First-principles data

When a neutral Co-on-Cr antisite in CrCo5As (space group P4/mmm) (28-atom cell) is calculated with MS-PBEl (remark: doubtful), the density of states within about 0.4 eV of the Fermi energy is 0.825 states/eV per atom, the degree of spin polarisation around EF is -60.17 %, the net spin magnetisation per cell is 14.65 μ_B and the largest local spin magnetic moment μ_spin is 2.105 μ_B.
When an In-for-Cd substitution (In(Cd)) (site 3 of 3) in ordered Mg0.125Cd0.875Te (space group #121) (1 in 14) is calculated with r²SCAN, the a-axis lattice constant is 6.572 Å, the cell length c is 26.28 Å, the mean distance between the dopant and its 4 nearest neighbours is 2.965 Å and the change in cell volume per atom is 1.154 %.
We ran optB88-vdW on a (100)-oriented ZnAl surface (space group #129) (7.0 Å film) (remark: doubtful: it includes the strain energy of another functional's geometry) and found that its surface energy per unit area is 0.9 J/m².
We ran HSE on a (001)-oriented NaSnF2Cl surface (space group #11) (7.7 Å film) and found that its E_vac − E_VBM is 6.6 eV.
When the (11-20) surface of PtNi3 (space group R-3m) (7.8 Å film) is calculated with MACE-MPA-0 (machine-learned potential), the surface energy per unit area is 2.3 J/m².
We ran HSE on a (001)-oriented BaCdO2 surface (space group #62) (6.0 Å film) and found that its mean nearest-neighbour (NN) spacing is 2.203 Å, its geometric slab thickness excluding atomic radii is 4.954 Å and its shortest interatomic distance is 2.084 Å.
When a Fe-for-Co substitution (Fe(Co)) in Nb2CoNi3 (space group #194) (1 in 6) is calculated with optPBE-vdW (remark: doubtful), the net spin magnetisation per cell is 5.864 μ_B.
When Ru4PdSi5 (space group #123) is calculated with GGA-PBEsol, the formation enthalpy is -0.6 eV per atom.
We ran GGA-PBEsol on TiTaNbRh (space group #216) and found that its formation enthalpy is -0.4 eV per atom.
When the (001) surface of NiTi (space group Pnma) (10.1 Å film) is calculated with HSE (remark: doubtful: it includes the strain energy of another functional's geometry), the surface energy per unit area is 2.3 J/m².
We ran HISS on a (001) film of NbRh (about 11 Å thick, with Zr for the outermost Nb) and found that its theoretical band gap Eg is 0.0 eV.
When a Sb-for-Fe substitution (Sb(Fe)) in iron monosilicide (FeSi) (space group #221) (1 in 16) is calculated with DFT-LDA (remark: doubtful: it includes the strain energy of another functional's geometry), the substitution energy is 8.1 eV.